formula	space group	method	ΔH_f [eV atom⁻¹]
Ga3Dy	No. 221	BEEF-vdW	-0.52